Calculated properties

HfPd$_2$O$_6$ [No. 162] by LDA -> V/N 11 A^3/atom
Mn$_2$FePtNi$_4$Pd$_4$ [No. 1] by HSE06 -> density of states N(E) averaged over approximately E$_F$ ± 0.4 eV 0.277 states/eV per atom, spin polarization around the Fermi energy -10.27 %, largest local spin magnetic moment μ$_{spin}$ 4.364 μB
Tl$_4$MnSnF$_{12}$ [No. 166], at a pressure of 6 GPa by vdW-DF-cx -> V/N 15 A^3/atom
Ir$_8$Li$_3$HgGe$_4$ [No. 139] by HSE06 -> formation energy per atom -0.2 eV atom⁻¹
SnSi$_7$ [No. 115], constrained to the GeSi$_7$ lattice by GFN1-xTB (tight binding) -> wavenumber of the lowest-lying optical phonon at the Brillouin zone centre (negative if imaginary) 47.30 1/cm
C$_7$H$_3$F$_2$N [No. 11], at a pressure of 1 GPa by r2SCAN+D3(BJ) (remark: without LO-TO splitting) -> highest Γ-point phonon frequency 3255 1/cm
AgC$_4$N$_3$ (silver tricyanomethanide) [No. 46], at a pressure of 2 GPa by MS1 (remark: doubtful) -> CBM effective mass 3.35 m_e
HfCoSi [No. 62], (001) plane strained biaxially by -2.4% by r2SCAN -> unit cell dimension a 6.208 angstrom, b-axis length 3.720 angstrom, unit cell dimension c 7.171 angstrom, density 10.65 g/cc, average nearest-neighbor distance 2.418 angstrom, distance from hafnium to the closest atom in its first coordination shell 2.678 angstrom
La$_2$Co$_4$GeSb$_3$ [No. 115] by PBEsol -> wavenumber of the lowest-lying optical phonon at the Brillouin zone centre (negative if imaginary) 61.09 1/cm
Y3CoZn2 [P4/mmm], at 2 GPa by PBEsol+DMFT -> calculated electronic band gap 0.0 eV
CuBC4N4 [P-43m], -2% biaxial strain in the (110) plane by PET-OMat-S (machine-learned potential) -> V/N 16 A^3/atom
C$_{16}$H$_{11}$BrO [No. 14] by HSE06+D3 (remark: doubtful: two programs disagree under rVV10) -> b-axis length 8.174 angstrom
In$_4$Sn$_3$PbTe$_4$ [No. 6] by r2SCAN+D3(BJ) -> formation energy per atom -0.3 eV atom⁻¹
NaLaTi$_2$O$_6$ (sodium lanthanum titanate) [No. 123] by r2SCAN (remark: doubtful) -> CBM effective mass 0.66 m_e
Ge$_2$SnC$_2$ [No. 44] by r2SCAN+rVV10 -> density of states N(E) averaged over approximately E$_F$ ± 0.2 eV 0.177 states/eV per atom
GeSi$_5$ [No. 21], +3% biaxial strain in (001), no Poisson relaxation by GFN1-xTB (tight binding) -> harmonic mean of the directional hole effective masses 0.363 m_e, strain energy 20.53 meV per atom, average of the two in-plane principal stresses (tension taken as positive) 4.412 GPa
Sr$_2$AuAl [No. 38] by rev-vdW-DF2 -> formation energy per atom -0.5 eV atom⁻¹
Ir$_5$Zn$_3$ [No. 65] by PBEsol -> density of states N(E) averaged over approximately E$_F$ ± 0.2 eV 1.008 states/eV per atom
PbHg$_3$Te$_4$ [No. 215] by MACE-MPA-0 (machine-learned potential) -> aggregate compressional wave velocity V$_P$ 2.367 km s⁻¹, polycrystalline transverse sound velocity 0.579 km s⁻¹, Θ$_D$ (elastic) 57.52 K
C$_6$H$_4$BBrO$_2$ [No. 15] by rVV10 (remark: doubtful) -> harmonic mean of the directional hole effective masses 2.734 m_e
Cs2RbAsF6 [Fm-3m] by HSE06 -> unit cell dimension a 9.497 angstrom, density 4.189 g/cc, average nearest-neighbor distance 2.382 angstrom
FePt$_2$Ni [No. 10] by PBEsol -> density 15.78 g/cc, average nearest-neighbor distance 2.617 angstrom, unit cell dimension a 4.523 angstrom, b-axis length 2.694 angstrom, unit cell dimension c 4.652 angstrom, angle between the a and c axes of the conventional cell 110.4 °; vs expt.: FePt2Ni (ferronickelplatinum, P4/mmm): density 15.39 g/cm³ (calculated from X-ray cell)
HfMnCoSn [No. 216] by HISS -> V/N 15 A^3/atom
In$_6$N$_4$PAs [No. 156] by mBEEF -> calculated electronic band gap 0.0 eV